Computed values

Within SCAN, In$_{2}$GaPAs$_{2}$ in #8 is found to have a hole mass (harmonic mean over directions) of 0.085 m_e.

Within DFT (PBE), MnCdSeTe in #156 is found to have a density of 6.405 g/cm³, a mean distance to the nearest neighbour of 2.831 Å, a lattice constant a of 4.078 Å, a lattice constant c of 6.729 Å and a mean distance from the Cd site to its 7 nearest neighbours of 2.999 Å.

SnSi5C4Ge2 in P3m1 was studied in DFT (PBE), where its bulk modulus equals 112 GPa.

ReMoO$_{6}$ in #123 was studied in DFT (PBE) (remark: doubtful), where its density of states within about 0.4 eV of the Fermi level equals 0.148 states/eV per atom.

TaN in #225 (in the ZrN lattice) was studied in DFT (PBE), where its density of states within about 0.2 eV of the Fermi level equals 0.460 states/eV per atom, its mean Fermi velocity equals 8.752 10⁵ m/s, its shear modulus (Hill average) equals 59.85 GPa, its Young's modulus (Hill average) equals 161.9 GPa, its elastic constant C11 equals 351.6 GPa and its elastic constant C12 equals 99.63 GPa. Measurements on unstrained TaN (hcp) find a Young's modulus of 575.6 GPa.

Within DFT (PBEsol), Ruddlesden-Popper Sr$_{2}$ZrO$_{4}$ (-1.5% biaxial strain parallel to (001)) is found to have a volume of 14.9 Å³/atom.

Ba$_{2}$Ge$_{2}$S$_{3}$Se$_{3}$ in #12 was studied in rev-vdW-DF2, where its density of states within about 0.2 eV of the Fermi level equals 0.200 states/eV per atom.

YGaO3 in R-3c was studied in WC (remark: doubtful: it includes the strain energy of another functional's geometry), where its formation energy equals -2.73 eV/atom.